r²SCAN predicts that a dilute Sb solute in Ti3TaN4 [Pm-3m] (remark: it replaces Ta; with a chemical potential of -1.56 eV for the replaced atom) has a solution enthalpy referenced to the pure solute element of 5.28 eV.
r²SCAN predicts that P in dilute solid solution in TbRhZn [Pnma, no. 62] (remark: it replaces Rh; with a chemical potential of -1.45 eV for the replaced atom) has a solution enthalpy referenced to the pure solute element of -2.14 eV.
r²SCAN predicts that Cr in dilute solid solution in NiRhP [P4/nmm, no. 129] (remark: it replaces Rh; with a chemical potential of -1.05 eV for the replaced atom) has a solution enthalpy referenced to the pure solute element of -0.08 eV.
r²SCAN gives a dilute C solute on Ge's site in C54 TiGe2 [Fddd] (remark: with a chemical potential of 0.0 eV for the replaced atom) a solution enthalpy referenced to the pure solute element of 3.18 eV.
r²SCAN predicts that Si in dilute solid solution in η-carbide-type W$_{3}$Fe$_{3}$N (remark: it replaces Fe; with a chemical potential of 0.0 eV for the replaced atom) has a solution enthalpy referenced to the pure solute element of -1.57 eV.
r²SCAN predicts that Fe in dilute solid solution in Zr$_{2}$Ga$_{3}$ [Fdd2, no. 43] (remark: it replaces Ga; with a chemical potential of -0.53 eV for the replaced atom) has a solution enthalpy referenced to the pure solute element of 0.56 eV.
r²SCAN gives Sn in dilute solid solution in TiNiSi-type MnCoGe (remark: it replaces Ge; with a chemical potential of 0.0 eV for the replaced atom) a solution enthalpy referenced to the pure solute element of 1.19 eV.
r2SCAN+rVV10 gives S in dilute solid solution in 1T-titanium(IV) selenide [P$\bar{3}$m1, no. 164] (remark: it replaces Se; with a chemical potential of -0.87 eV for the replaced atom) a solution enthalpy referenced to the pure solute element of -1.17 eV.
r²SCAN gives Si in dilute solid solution in Mg$_{2}$NiRh$_{5}$B$_{2}$ [P4/mbm, no. 127] (remark: it replaces Ni; with a chemical potential of -0.33 eV for the replaced atom) a solution enthalpy referenced to the pure solute element of -3.39 eV.
r²SCAN predicts that Nb in dilute solid solution in HfCrP [Pnma, no. 62] (remark: it replaces Hf; with a chemical potential of -1.66 eV for the replaced atom) has a solution enthalpy referenced to the pure solute element of -0.97 eV.
r²SCAN predicts that Sn in dilute solid solution in Y$_{3}$NiIr$_{2}$In$_{3}$ [P$\bar{6}$2m, no. 189] (remark: it replaces In; with a chemical potential of -0.73 eV for the replaced atom) has a solution enthalpy referenced to the pure solute element of -1.03 eV.
r²SCAN predicts that a dilute Y solute in MoCoB [Pnma] (remark: it replaces Mo; with a chemical potential of -0.58 eV for the replaced atom) has a solution enthalpy referenced to the pure solute element of 1.51 eV.
r²SCAN gives a dilute $\mathrm{O_{B}}$ center in AlB2-type magnesium diboride (remark: with a chemical potential of -0.27 eV for the replaced atom) a solution enthalpy referenced to the pure solute element of -1.94 eV.
r²SCAN predicts that Ag in dilute solid solution in Hf$_{3}$Ge$_{2}$ [P4/mbm, no. 127] (remark: it replaces Hf; with a chemical potential of -0.72 eV for the replaced atom) has a solution enthalpy referenced to the pure solute element of 0.97 eV.
r²SCAN predicts that a dilute $\mathrm{B_{Si}}$ center in C54-titanium disilicide (remark: with a chemical potential of 0.0 eV for the replaced atom) has a solution enthalpy referenced to the pure solute element of 1.78 eV.
r²SCAN predicts that a dilute Si solute in HfMoN2 [Pnma] (remark: it replaces Mo; with a chemical potential of 0.0 eV for the replaced atom) has a solution enthalpy referenced to the pure solute element of 1.55 eV.
r²SCAN gives a dilute Zr solute on Ti's site in Ti4C3N [Pm-3m] (remark: with a chemical potential of -2.0 eV for the replaced atom) a solution enthalpy referenced to the pure solute element of -1.48 eV.
r²SCAN predicts that Ba in dilute solid solution in orthorhombic nickel monogermanide [Pnma, no. 62] (remark: it replaces Ge; with a chemical potential of -0.23 eV for the replaced atom) has a solution enthalpy referenced to the pure solute element of 2.53 eV.
r²SCAN predicts that a dilute $\mathrm{Sr_{Ta}}$ center in Ta$_{4}$N$_{5}$ [I4/m, no. 87] (remark: with a chemical potential of -1.7 eV for the replaced atom) has a solution enthalpy referenced to the pure solute element of 1.52 eV.
r²SCAN predicts that Ta in dilute solid solution in Pd$_{7}$Se$_{2}$ [P2$_{1}$/c, no. 14] (remark: it replaces Se; with a chemical potential of -0.8 eV for the replaced atom) has a solution enthalpy referenced to the pure solute element of -1.42 eV.
r²SCAN gives Sb in dilute solid solution in alpha-moly disilicide (remark: it replaces Si; with a chemical potential of -0.55 eV for the replaced atom) a solution enthalpy referenced to the pure solute element of 1.76 eV.
r²SCAN predicts that Si in dilute solid solution in MnCu$_{7}$ [Fm$\bar{3}$m, no. 225] (remark: it replaces Mn; with a chemical potential of -0.18 eV for the replaced atom) has a solution enthalpy referenced to the pure solute element of -0.68 eV.
r2SCAN+rVV10 gives Si in dilute solid solution in La$_{3}$TiBi$_{5}$ [P6$_{3}$/mcm, no. 193] (remark: it replaces Bi; with a chemical potential of -0.22 eV for the replaced atom) a solution enthalpy referenced to the pure solute element of 0.54 eV.
r²SCAN gives Y in dilute solid solution in Mn$_{3}$IrGe [P2$_{1}$3, no. 198] (remark: it replaces Mn; with a chemical potential of -0.2 eV for the replaced atom) a solution enthalpy referenced to the pure solute element of -0.27 eV.
r²SCAN predicts that a dilute Sn solute in Y7Rh3 [P63mc] (remark: it replaces Rh; with a chemical potential of -1.79 eV for the replaced atom) has a solution enthalpy referenced to the pure solute element of -1.27 eV.
r²SCAN predicts that a dilute Mn solute in ZrSiSe [P4/nmm] (remark: it replaces Zr; with a chemical potential of -2.5 eV for the replaced atom) has a solution enthalpy referenced to the pure solute element of 0.44 eV.
r²SCAN gives Si in dilute solid solution in NbNiP [Pnma, no. 62] (remark: it replaces P; with a chemical potential of -1.51 eV for the replaced atom) a solution enthalpy referenced to the pure solute element of -1.19 eV.
r²SCAN gives a dilute $\mathrm{B_{Ge}}$ center in A15 Mo$_{3}$Ge (remark: with a chemical potential of -0.62 eV for the replaced atom) a solution enthalpy referenced to the pure solute element of 0.68 eV.
r²SCAN predicts that Si in dilute solid solution in Ti$_{3}$AlC$_{2}$ (titanium aluminium carbide 312) [P6$_{3}$/mmc, no. 194] (remark: it replaces Al; with a chemical potential of -0.78 eV for the replaced atom) has a solution enthalpy referenced to the pure solute element of -1.02 eV.
r²SCAN gives a dilute Sr solute in Ni2Si [Pnma] (remark: it replaces Si; with a chemical potential of -1.27 eV for the replaced atom) a solution enthalpy referenced to the pure solute element of 3.33 eV.
r²SCAN predicts that Y in dilute solid solution in TiVMn$_{2}$ [P4/mmm, no. 123] (remark: it replaces Ti; with a chemical potential of -0.21 eV for the replaced atom) has a solution enthalpy referenced to the pure solute element of 1.85 eV.
r²SCAN gives Ti in dilute solid solution in W (wolfram) [Im$\bar{3}$m, no. 229] (remark: it replaces W) a solution enthalpy referenced to the pure solute element of -0.78 eV, a solution energy at the solubility limit of -0.10 eV, a change in volume on solute incorporation of -0.5 Å³ per solute atom and a strongest solute–vacancy binding energy among neighboring sites of -0.13 eV.